monoclinic hafnia, v_Hf center, net spin 0 μB at charge -2 and 1 μB at charge -3, in a metastable form at charge -2
functional: HISS
remark: one charge is never the lowest (negative U); a lower electronic state was found; the carrier changes its orbital on the way; one vibration describes it poorly; the host also self-traps holes; such barriers missed their lab check, and real ones can be far lower
classical barrier to hole trapping by the defect in charge state -3, from configuration-coordinate curves: 0.20 eV
non-radiative hole-capture barrier by Marcus theory, starting from charge state -3: 0.20 eV

β-Si3N4 (P63/m), Ge on Si's site, net spin 0 μB at charge 0 and 1 μB at charge -1
functional: r²SCAN
remark: one charge is never the lowest (negative U); such barriers missed their lab check, and real ones can be far lower
classical barrier to hole trapping by the defect in charge state -1, from configuration-coordinate curves: 2.33 eV

α-aluminum oxide (R-3c), v_Al center, net spin 3 μB at charge 0 and 2 μB at charge -1
functional: DD-r2SCAN
remark: the spin is unsure; the carrier changes its orbital on the way; from an extrapolated curve; such barriers missed their lab check, and real ones can be far lower
classical barrier to hole trapping by the defect in charge state -1, from configuration-coordinate curves: 0.21 eV

InGaZnO4 (P2/m), vacancy of O next to interstitial H, with its cations ordered, on the O site with 3 In + 1 Zn neighbours at a mean 2.12 Å, net spin 1 μB at charge +2 and 0 μB at charge +1, in a metastable form at charge +1
functional: HISS
remark: one charge is never the lowest (negative U); the pair isn't bound at some charges; one vibration describes it poorly; from an extrapolated curve; such barriers missed their lab check, and real ones can be far lower
classical barrier to electron trapping by the defect in charge state +2, from configuration-coordinate curves: 0.00 eV

monoclinic ZrO2 (P21/c), Mo on Zr's site, net spin 2 μB at charge 0 and 3 μB at charge -1
functional: DD-r2SCAN
remark: the host also self-traps holes; from an extrapolated curve; such barriers missed their lab check, and real ones can be far lower
classical barrier to hole trapping by the defect in charge state -1, from configuration-coordinate curves: 2.27 eV

zinc-blende Si0.5Ge0.5, Ta_Si center, an ordered alloy, net spin 0 μB at charge +1 and 1 μB at charge 0, in a metastable form at charge +1
functional: HSE06
remark: such barriers missed their lab check, and real ones can be far lower
classical barrier to hole trapping by the defect in charge state 0, from configuration-coordinate curves: 0.03 eV
non-radiative hole-capture barrier by Marcus theory, starting from charge state 0: 0.03 eV

alpha-quartz SiO2 (P3221), interstitial Ag, net spin 1 μB at charge +2 and 0 μB at charge +1
functional: r²SCAN
remark: one charge would lose its carrier to a band; such barriers missed their lab check, and real ones can be far lower
classical barrier to hole trapping by the defect in charge state +1, from configuration-coordinate curves: 0.46 eV

c-silicon, C_i-S_Si pair, net spin 1 μB at charge +1 and 0 μB at charge 0
functional: HSE06
remark: the same atoms are lower as another defect; such barriers missed their lab check, and real ones can be far lower
classical barrier to electron trapping by the defect in charge state +1, from configuration-coordinate curves: 1.75 eV
Marcus barrier for electron capture in charge state +1: 1.69 eV
non-radiative hole-capture barrier by Marcus theory, starting from charge state 0: 0.01 eV

monoclinic gallium(III) oxide, v_O center, on the O site with 3 Ga neighbours at a mean 1.91 Å, net spin 1 μB at charge +1 and 0 μB at charge 0, in a metastable form at charge 0
functional: HISS
remark: one charge is never the lowest (negative U); such barriers missed their lab check, and real ones can be far lower
classical barrier to electron trapping by the defect in charge state +1, from configuration-coordinate curves: 0.05 eV
Marcus barrier for electron capture in charge state +1: 0.02 eV

wurtzite gallium nitride (P6_3mc), v_N-Sc_Ga pair, net spin 1 μB at charge 0 and 2 μB at charge -1
functional: r²SCAN
remark: the spin is unsure; one charge would lose its carrier to a band; such barriers missed their lab check, and real ones can be far lower
classical barrier to electron trapping by the defect in charge state 0, from configuration-coordinate curves: 0.22 eV
Marcus barrier for electron capture in charge state 0: 0.22 eV
non-radiative hole-capture barrier by Marcus theory, starting from charge state -1: 1.61 eV

2H-aluminum nitride, Ni_Al center, net spin 2 μB at charge +1 and 3 μB at charge 0
functional: DD-r2SCAN
remark: such barriers missed their lab check, and real ones can be far lower
classical barrier to hole trapping by the defect in charge state 0, from configuration-coordinate curves: 0.00 eV
non-radiative hole-capture barrier by Marcus theory, starting from charge state 0: 0.00 eV

4H-silicon carbide (P6_3mc), v_C-B_Si pair, on the hexagonal site of C and the quasi-cubic site of Si, net spin 1 μB at charge 0 and 0 μB at charge -1
functional: r²SCAN
remark: from an extrapolated curve; such barriers missed their lab check, and real ones can be far lower
classical barrier to hole trapping by the defect in charge state -1, from configuration-coordinate curves: 2.20 eV

cubic gallium arsenide, Ru_Ga center, net spin 1 μB at charge 0 and 2 μB at charge -1
functional: DD-r2SCAN
remark: the spin is unsure; from an extrapolated curve; such barriers missed their lab check, and real ones can be far lower
classical barrier to electron trapping by the defect in charge state 0, from configuration-coordinate curves: 0.02 eV
classical barrier to hole trapping by the defect in charge state -1, from configuration-coordinate curves: 1.44 eV